DFT results

Formula, Space group, System, Method, Remark, Result
−1% strained surface with F-Si(O)(O)-O-Si(O)-CH3 dimers, -, -, "VASP (PBE, half hole)", -, ΔE_B(O 1s) -0.04 eV; Si 2p XPS shift of the right-hand atom 1.72 eV
weberite cadmium pyroantimonate, -, -, r2SCAN+rVV10, -, computed E_gap 1.54 eV
hafnium oxysulfide, "P2_13, No. 198", substitutional F on the O site, hybrid DFT (HSE06), -, acceptor transition level of the defect above the valence band maximum (HSE06) 3.99 eV
Cs1 F7 Hf1 Sr1, "Imma, No. 74", no spin, DFT (r2SCAN), -, E_f -3.89 eV per atom
KCaBr3, Cmcm, -, DFT (r2SCAN), -, volume 32.3 Å³/atom
cesium magnesium chloride (10-10) surface, "P6_3/mmc, No. 194", -, r2SCAN+rVV10, -, IP 6.48 eV
Au5 In1 K3 (1 4 1) surface, "Imma, No. 74", -, r2SCAN+rVV10, -, surface energy γ 0.66 J m-2
Cu1 Nb3 Ru2 Sn3 (1 4 1) surface, "Imm2, No. 44", -, DFT (r2SCAN), may be polar, surface energy γ 1.97 J m-2
Na2FeO4, Cmcm, -, r2SCAN+U, -, maximum atomic magnetic moment μ_max 1.40 Bohr magnetons; magnetization 0.00 T; magnetic energy difference ΔE = E_other − E_FM (lowest-energy other order) -3 meV per magnetic atom
"WS2:Nb (N_Nb = 10^20.66 cm⁻³, T_growth = 650 °C, anion share = 0.3)", -, -, VASP (PBEsol with hybrid band edges), -, log₁₀ of the hole density in cm⁻³ 20.66; log10 concentration at the solubility limit (at./cm³) 19.88
NaTaO3, R-3, -, DD-r2SCANH with spin-orbit coupling, -, difference between the lowest direct and fundamental band gaps (E_dir − E_g) in DD-r2SCANH 0.04 eV
half-Heusler NbCoSb, -, -, DFT-PBEsol, -, volume 17.1 Å³/atom
thorium dioxide (1 1 1) surface, "Fm-3m, No. 225", -, r2SCAN+rVV10, -, surface energy γ 1.17 J m-2
ReGa3, Cmcm, -, DFT (r2SCAN), -, E_f -0.06 eV per atom
Si(111) with mixed Cl/H/SiH3 termination (1/3 ML each) under +0.7% strain, -, -, VASP (HSE06), -, ionisation potential I_p 5.35 eV; χ 4.23 eV
Cu2 In1 Nb1 Se4, "Ama2, No. 40", -, DFT (r2SCAN), -, E_f -0.58 eV per atom